| compound | space group | functional | result |
|---|---|---|---|
| La₂Pd₆B | R-3m | r²SCAN | elastic shear modulus 29.8 GPa; E 82.8 GPa; Poisson's ratio (μ) 0.39; density ρ 9.79 g/cm^3; incompressibility K 124 GPa; A^U 0.68 |
| LaMg₃Bi₃ | P6₃/m | r²SCAN+rVV10 | electric field gradient (EFG) V_zz at lanthanum nuclei -9.05 ×10²¹ V/m²; EFG asymmetry parameter η at the La site 0.00; La quadrupolar coupling constant C_Q (absolute value) 45.1 MHz; La NQR frequency ν_NQR (highest line) 9.66 MHz; electric field gradient (EFG) V_zz at magnesium nuclei 1.03 ×10²¹ V/m²; EFG asymmetry parameter η at the Mg site 0.56 |
| TaWMo | P3m1 | r²SCAN | mean atomic volume 16.4 A^3/atom |
| Ca₄CuIn₁₂ | Im-3m | r²SCAN | imaginary part of the interband dielectric function at 3 eV 6.6; imaginary part of the interband dielectric function at 5 eV 4.9 |
| LuU₄O₄S₅ | I4/mmm | r²SCAN | compression modulus 104 GPa |
| Cs2AuF6 | C2/m | r²SCAN | NN Au–F separation 1.94 Å; NN Cs–F separation 3.06 Å |
| Pd₆PtAu₂ | C2/m | r²SCAN | average atomic basin volume of palladium from Bader analysis 14.8 Å³; average atomic basin volume of platinum from Bader analysis 17.0 Å³; average atomic basin volume of gold from Bader analysis 17.1 Å³ |
| Ca2MnPt3Ge4 | P-4m2 | r²SCAN | 3d-projected local density of states at the Fermi level per eV per calcium atom 0.28; 3d-projected local density of states at the Fermi level per eV per manganese atom 0.50; 5d-projected local density of states at the Fermi level per eV per platinum atom 0.31; 4s-projected local density of states at the Fermi level per eV per germanium atom 0.058; 4p-projected local density of states at the Fermi level per eV per germanium atom 0.40 |